{"compound": "SiMe4 adsorbed on bare bixbyite In2O3(111)", "system": "adsorbed as the whole molecule, 0.56 per square nanometre", "method": "r2SCAN+rVV10", "surface distortion energy [eV]": 0.01, "adsorbate strain energy (distortion/interaction analysis) [eV]": 0.02, "adsorbate-slab interaction energy, excluding deformation energies [eV]": -0.76, "nonlocal correlation contribution to the adsorption energy (dispersion) [eV]": -0.38}
{"compound": "SiH₃(NiPr₂) on amorphous HfO₂ with fluorine at 6.7 per nm²", "system": "adsorbed as the whole molecule, 0.84 per square nanometre", "method": "r2SCAN+rVV10", "remark": "one small patch, and a learned potential made the glass; the surface is metastable, as it has a lower form", "surface distortion energy [eV]": 0.44, "adsorbate strain energy (distortion/interaction analysis) [eV]": 0.48, "adsorbate-slab interaction energy, excluding deformation energies [eV]": -2.12, "nonlocal correlation contribution to the adsorption energy (dispersion) [eV]": -0.75}
{"compound": "adsorbed OH on bare Re(0001)", "system": "adsorbed as the whole molecule, 0.95 per square nanometre", "method": "r2SCAN+rVV10", "surface distortion energy [eV]": 0.23, "adsorbate strain energy (distortion/interaction analysis) [eV]": 0.01, "adsorbate-slab interaction energy, excluding deformation energies [eV]": -4.16, "nonlocal correlation contribution to the adsorption energy (dispersion) [eV]": -0.17, "ΔE_ZPE on adsorption [eV]": 0.14, "highest harmonic wavenumber of the adsorbate [cm^-1]": 3791}
{"compound": "WF₆ on fluorinated m-ZrO₂(001) (7.5 bridging F/nm²)", "system": "adsorbed as the whole molecule, 0.93 per square nanometre", "method": "r2SCAN+rVV10", "surface distortion energy [eV]": 1.59, "adsorbate strain energy (distortion/interaction analysis) [eV]": 3.12, "adsorbate-slab interaction energy, excluding deformation energies [eV]": -6.14, "nonlocal correlation contribution to the adsorption energy (dispersion) [eV]": -0.51}
{"compound": "Zr(NEtMe)4 adsorbed on bare GaN(10-10)", "system": "adsorbed as the whole molecule, 0.55 per square nanometre", "method": "r2SCAN+rVV10", "remark": "partly dissociated, with a bond stretched by over 18%", "surface distortion energy [eV]": 0.91, "adsorbate strain energy (distortion/interaction analysis) [eV]": 3.09, "adsorbate-slab interaction energy, excluding deformation energies [eV]": -8.69, "nonlocal correlation contribution to the adsorption energy (dispersion) [eV]": -1.22}
{"compound": "acetic acid adsorbed on bare α-Al2O3(1-102)", "system": "coverage 0.82 per nm², intact", "method": "r2SCAN+rVV10", "remark": "at best metastable, as a reacted form is lower in r2SCAN+rVV10", "surface distortion energy [eV]": 1.31, "adsorbate strain energy (distortion/interaction analysis) [eV]": 2.16, "adsorbate-slab interaction energy, excluding deformation energies [eV]": -5.51, "nonlocal correlation contribution to the adsorption energy (dispersion) [eV]": -0.35}
{"compound": "RuO4 adsorbed on α-cristobalite SiO2(101) with 4.9 F per nm²", "system": "coverage 0.61 per nm², intact", "method": "r2SCAN+rVV10", "surface distortion energy [eV]": 0.01, "adsorbate strain energy (distortion/interaction analysis) [eV]": 0.00, "adsorbate-slab interaction energy, excluding deformation energies [eV]": -0.39, "nonlocal correlation contribution to the adsorption energy (dispersion) [eV]": -0.21, "ΔE_ZPE on adsorption [eV]": 0.01, "highest harmonic wavenumber of the adsorbate [cm^-1]": 989}
{"compound": "adsorbed Mo(CO)₆ on rutile TiO₂(110) after chlorination to 2.6 terminal plus 2.6 bridging Cl per nm²", "system": "adsorbed as the whole molecule, 0.87 per square nanometre", "method": "r2SCAN+rVV10", "surface distortion energy [eV]": 0.11, "adsorbate strain energy (distortion/interaction analysis) [eV]": 0.06, "adsorbate-slab interaction energy, excluding deformation energies [eV]": -1.05, "nonlocal correlation contribution to the adsorption energy (dispersion) [eV]": -0.51}
{"compound": "adsorbed HBr on bare Au(111)", "system": "adsorbed as the whole molecule, 0.86 per square nanometre", "method": "r2SCAN+rVV10", "remark": "the real surface's reconstruction is left out", "surface distortion energy [eV]": 0.00, "adsorbate strain energy (distortion/interaction analysis) [eV]": 0.03, "adsorbate-slab interaction energy, excluding deformation energies [eV]": -0.36, "nonlocal correlation contribution to the adsorption energy (dispersion) [eV]": -0.18, "ΔE_ZPE on adsorption [eV]": 0.00, "highest harmonic wavenumber of the adsorbate [cm^-1]": 2010}
{"compound": "RuCp2 adsorbed on bare β-Mo2N(001)", "system": "coverage 0.69 per nm², intact", "method": "r2SCAN+rVV10", "remark": "partly dissociated, with a bond stretched by over 18%; the surface is metastable, as it has a lower form", "surface distortion energy [eV]": 1.14, "adsorbate strain energy (distortion/interaction analysis) [eV]": 9.00}
{"compound": "adsorbed C₂H₄ on bare Ni(111)", "system": "adsorbed as the whole molecule, 1.20 per square nanometre", "method": "r2SCAN+rVV10", "surface distortion energy [eV]": 0.09, "adsorbate strain energy (distortion/interaction analysis) [eV]": 1.07, "adsorbate-slab interaction energy, excluding deformation energies [eV]": -2.45, "nonlocal correlation contribution to the adsorption energy (dispersion) [eV]": -0.31, "ΔE_ZPE on adsorption [eV]": 0.00, "highest harmonic wavenumber of the adsorbate [cm^-1]": 3163}
{"compound": "W(NtBu)2(NMe2)2 adsorbed on bare wurtzite ZnO(10-10)", "system": "adsorbed as the whole molecule, 0.54 per square nanometre", "method": "r2SCAN+rVV10", "surface distortion energy [eV]": 0.83, "adsorbate strain energy (distortion/interaction analysis) [eV]": 2.24, "adsorbate-slab interaction energy, excluding deformation energies [eV]": -6.48, "nonlocal correlation contribution to the adsorption energy (dispersion) [eV]": -1.09}
{"compound": "Pt(MeCp)Me3 adsorbed on Ru(0001), with a quarter layer of O in hcp hollows (2×2)", "system": "adsorbed as the whole molecule, 0.99 per square nanometre", "method": "r2SCAN+rVV10", "remark": "partly dissociated, with a bond stretched by over 18%", "surface distortion energy [eV]": 0.34, "adsorbate strain energy (distortion/interaction analysis) [eV]": 4.26, "adsorbate-slab interaction energy, excluding deformation energies [eV]": -6.15, "nonlocal correlation contribution to the adsorption energy (dispersion) [eV]": -1.26}
{"compound": "aniline adsorbed on β-Si3N4(0001) with 6.0 Cl and 6.0 NH per nm²", "system": "adsorbed as the whole molecule, 0.67 per square nanometre", "method": "r2SCAN+rVV10", "surface distortion energy [eV]": 0.00, "adsorbate strain energy (distortion/interaction analysis) [eV]": 0.00, "adsorbate-slab interaction energy, excluding deformation energies [eV]": -0.41, "nonlocal correlation contribution to the adsorption energy (dispersion) [eV]": -0.27}
{"compound": "MoCl5 adsorbed on bare Pt(111)", "system": "coverage 0.94 per nm², intact", "method": "r2SCAN+rVV10", "surface distortion energy [eV]": 0.32, "adsorbate strain energy (distortion/interaction analysis) [eV]": 2.20, "adsorbate-slab interaction energy, excluding deformation energies [eV]": -5.79, "nonlocal correlation contribution to the adsorption energy (dispersion) [eV]": -0.94, "ΔE_ZPE on adsorption [eV]": 0.01, "highest harmonic wavenumber of the adsorbate [cm^-1]": 367}
{"compound": "RuO₄ adsorbed on fluorinated rutile SnO₂(110) with 4.7 terminal and 4.7 bridging F per nm²", "system": "adsorbed as the whole molecule, 0.78 per square nanometre", "method": "r2SCAN+rVV10", "surface distortion energy [eV]": 0.01, "adsorbate strain energy (distortion/interaction analysis) [eV]": 0.01, "adsorbate-slab interaction energy, excluding deformation energies [eV]": -0.49, "nonlocal correlation contribution to the adsorption energy (dispersion) [eV]": -0.25, "ΔE_ZPE on adsorption [eV]": 0.02, "highest harmonic wavenumber of the adsorbate [cm^-1]": 988}
{"compound": "CF₂/GaAs(110)-(OH,H) with one OH on every top Ga and one H on every top As", "system": "adsorbed as the whole molecule, 0.74 per square nanometre", "method": "r2SCAN+rVV10", "remark": "the surface is metastable, as it has a lower form; at best metastable, as a reacted form is lower in r2SCAN+rVV10; a bond of the surface opens", "surface distortion energy [eV]": 1.52, "adsorbate strain energy (distortion/interaction analysis) [eV]": 0.22, "adsorbate-slab interaction energy, excluding deformation energies [eV]": -2.95, "nonlocal correlation contribution to the adsorption energy (dispersion) [eV]": -0.21, "ΔE_ZPE on adsorption [eV]": 0.08, "highest harmonic wavenumber of the adsorbate [cm^-1]": 1040}
{"compound": "acetic acid adsorbed on hydroxylated MgO(111), with 13.1 bridging OH per nm²", "system": "adsorbed as the whole molecule, 1.09 per square nanometre", "method": "r2SCAN+rVV10", "surface distortion energy [eV]": 0.37, "adsorbate strain energy (distortion/interaction analysis) [eV]": 0.36, "adsorbate-slab interaction energy, excluding deformation energies [eV]": -1.62, "nonlocal correlation contribution to the adsorption energy (dispersion) [eV]": -0.19}
{"compound": "PH₃ on pristine β-Mo₂N-type tetragonal W₂N(001)", "system": "adsorbed as the whole molecule, 0.68 per square nanometre", "method": "r2SCAN+rVV10", "remark": "the surface is metastable, as it has a lower form; at best metastable, as a reacted form is lower in r2SCAN+rVV10", "surface distortion energy [eV]": 0.16, "adsorbate strain energy (distortion/interaction analysis) [eV]": 0.04, "adsorbate-slab interaction energy, excluding deformation energies [eV]": -1.78, "nonlocal correlation contribution to the adsorption energy (dispersion) [eV]": -0.23, "ΔE_ZPE on adsorption [eV]": 0.09, "highest harmonic wavenumber of the adsorbate [cm^-1]": 2412}
{"compound": "TMIn on the bare TaC(100) surface", "system": "adsorbed as the whole molecule, 0.78 per square nanometre", "method": "r2SCAN+rVV10", "surface distortion energy [eV]": 0.19, "adsorbate strain energy (distortion/interaction analysis) [eV]": 0.61, "adsorbate-slab interaction energy, excluding deformation energies [eV]": -2.40, "nonlocal correlation contribution to the adsorption energy (dispersion) [eV]": -0.59}
{"compound": "(dimethylamino)trimethylsilane (DMATMS) adsorbed on the bare TiC(100) surface", "system": "adsorbed as the whole molecule, 0.82 per square nanometre", "method": "r2SCAN+rVV10", "surface distortion energy [eV]": 0.10, "adsorbate strain energy (distortion/interaction analysis) [eV]": 0.31, "adsorbate-slab interaction energy, excluding deformation energies [eV]": -1.50, "nonlocal correlation contribution to the adsorption energy (dispersion) [eV]": -0.63}
{"compound": "ZrCl₄ adsorbed on TiN(111) terminated by a complete F layer on the sites of the next N layer", "system": "adsorbed as the whole molecule, 1.08 per square nanometre", "method": "r2SCAN+rVV10", "remark": "an idealized termination; at best metastable, as a reacted form is lower in r2SCAN+rVV10", "surface distortion energy [eV]": 0.01, "adsorbate strain energy (distortion/interaction analysis) [eV]": 0.01, "adsorbate-slab interaction energy, excluding deformation energies [eV]": -0.46, "nonlocal correlation contribution to the adsorption energy (dispersion) [eV]": -0.36, "ΔE_ZPE on adsorption [eV]": 0.01, "highest harmonic wavenumber of the adsorbate [cm^-1]": 424}
{"compound": "N₂ adsorption on fluorinated bixbyite Y₂O₃(111), bridging F coverage 3.1 nm⁻²", "system": "adsorbed as the whole molecule, 0.52 per square nanometre", "method": "r2SCAN+rVV10", "surface distortion energy [eV]": 0.01, "adsorbate strain energy (distortion/interaction analysis) [eV]": 0.00, "adsorbate-slab interaction energy, excluding deformation energies [eV]": -0.31, "nonlocal correlation contribution to the adsorption energy (dispersion) [eV]": -0.09, "ΔE_ZPE on adsorption [eV]": 0.03, "highest harmonic wavenumber of the adsorbate [cm^-1]": 2432}
{"compound": "CoCp2 adsorbed on bare Cu(100)", "system": "adsorbed as the whole molecule, 0.99 per square nanometre", "method": "r2SCAN+rVV10", "surface distortion energy [eV]": 0.02, "adsorbate strain energy (distortion/interaction analysis) [eV]": 0.05, "adsorbate-slab interaction energy, excluding deformation energies [eV]": -1.30, "nonlocal correlation contribution to the adsorption energy (dispersion) [eV]": -0.56}
{"compound": "RuO4 adsorbed on Ge(100)-(2×1), with one Cl on each dimer atom", "system": "coverage 0.78 per nm², intact", "method": "r2SCAN+rVV10", "remark": "at best metastable, as a reacted form is lower in r2SCAN+rVV10; a bond of the surface opens", "surface distortion energy [eV]": 2.48, "adsorbate strain energy (distortion/interaction analysis) [eV]": 2.74, "adsorbate-slab interaction energy, excluding deformation energies [eV]": -6.09, "nonlocal correlation contribution to the adsorption energy (dispersion) [eV]": -0.42, "ΔE_ZPE on adsorption [eV]": 0.02, "highest harmonic wavenumber of the adsorbate [cm^-1]": 983}
{"compound": "atomic N adsorbed on AlN(10-10), with one F on each top Al and one H on each top N", "system": "coverage of 1.08 nm⁻²", "method": "r2SCAN+rVV10", "remark": "a bond of the surface opens", "surface distortion energy [eV]": 5.88, "adsorbate-slab interaction energy, excluding deformation energies [eV]": -7.74, "nonlocal correlation contribution to the adsorption energy (dispersion) [eV]": -0.10, "ΔE_ZPE on adsorption [eV]": 0.13, "highest harmonic wavenumber of the adsorbate [cm^-1]": 1199}
{"compound": "MgCp2 adsorbed on a free monolayer of h-BN", "system": "adsorbed as the whole molecule, 0.74 per square nanometre", "method": "r2SCAN+rVV10", "surface distortion energy [eV]": 0.01, "adsorbate strain energy (distortion/interaction analysis) [eV]": 0.00, "adsorbate-slab interaction energy, excluding deformation energies [eV]": -0.45, "nonlocal correlation contribution to the adsorption energy (dispersion) [eV]": -0.29}